| formula | symmetry | case | theory | remark | result |
|---|---|---|---|---|---|
| Sr$_{3}$Ru$_{2}$O$_{7}$ | No. 139 | +2% biaxial strain in the (110) plane | PBEsol | doubtful | energy relative to the unstrained cell 6.715 meV/atom; mean in-plane stress, positive in tension 4.094 GPa |
| CaAuSb | No. 186 | +1.6% biaxial strain in the (10-10) plane | r2SCAN | - | energy relative to the unstrained cell 3.170 meV/atom; mean in-plane stress, positive in tension 1.282 GPa |
| ZrMoWO$_{8}$ | No. 8 | -1.5% uniaxial strain along [010] | PBEsol | - | energy relative to the unstrained cell 0.972 meV/atom; uniaxial stress, positive in tension -1.298 GPa |
| Ba$_{2}$UZnO$_{6}$ | No. 225 | +4.5% biaxial strain in the (001) plane, other dimensions held | r2SCAN | - | energy relative to the unstrained cell 40.58 meV/atom; mean in-plane stress, positive in tension 8.139 GPa |
| wurtzite CdSe | P63mc | +1.2% uniaxial strain along [1-100] | MACE-MPA-0+D3(BJ) (machine-learned potential) | - | energy relative to the unstrained cell 0.425 meV/atom; uniaxial stress, positive in tension 0.398 GPa |
| BiBr3 | P21/c | +1% uniaxial strain along [010], other dimensions held | vdW-DF2 | - | energy relative to the unstrained cell 0.348 meV/atom; uniaxial stress, positive in tension 0.291 GPa |
| In$_{5}$AlP$_{4}$Sb$_{2}$ | No. 8 | +0.5% uniaxial strain along [010] | r2SCAN | - | energy relative to the unstrained cell 0.175 meV/atom; uniaxial stress, positive in tension 0.405 GPa |
| HfV$_{3}$O$_{6}$ | No. 148 | -2.4% biaxial strain in the (0001) plane, other dimensions held | PET-MAD-S 1.6 (machine-learned potential) | - | energy relative to the unstrained cell 14.65 meV/atom; mean in-plane stress, positive in tension -8.227 GPa |
| ordered Ga$_{0.5}$Al$_{0.5}$P | No. 156 | +1% biaxial strain in the (0001) plane | PET-MAD-S 1.6 (machine-learned potential) | - | energy relative to the unstrained cell 2.380 meV/atom; mean in-plane stress, positive in tension 1.838 GPa |
| Mg$_{6}$SnSiNF | No. 216 | -2.4% uniaxial strain along [111] | optB88-vdW | - | energy relative to the unstrained cell 3.595 meV/atom; uniaxial stress, positive in tension -2.532 GPa |
| MoO$_{3}$ | No. 63 | -0.8% biaxial strain in the (100) plane | r²SCAN+rVV10 | - | energy relative to the unstrained cell 1.423 meV/atom; mean in-plane stress, positive in tension -1.852 GPa |
| SrTa2O6 | P4/mmm | -1% biaxial strain in the (001) plane | PET-OMAD-S (machine-learned potential) | - | energy relative to the unstrained cell 3.805 meV/atom; mean in-plane stress, positive in tension -4.537 GPa |
| In$_{3}$PAs$_{2}$ | No. 44 | -1.6% biaxial strain in the (001) plane | PET-OMAD-S+D3(BJ) (machine-learned potential) | - | energy relative to the unstrained cell 3.221 meV/atom; mean in-plane stress, positive in tension -1.242 GPa |
| Mg$_{6}$Si$_{2}$NF | No. 225 | -0.8% biaxial strain in the (111) plane | PBEsol | - | energy relative to the unstrained cell 0.948 meV/atom; mean in-plane stress, positive in tension -1.238 GPa |
| zinc-blende MgTe | - | -1.5% uniaxial strain along [111] | PET-MAD-S 1.6 (machine-learned potential) | - | energy relative to the unstrained cell 1.069 meV/atom; uniaxial stress, positive in tension -0.689 GPa |
| TiRuPt$_{2}$Si$_{5}$ | No. 156 | +1.5% uniaxial strain along [0001] | MACE-MPA-0 (machine-learned potential) | - | energy relative to the unstrained cell 1.618 meV/atom; uniaxial stress, positive in tension 2.139 GPa |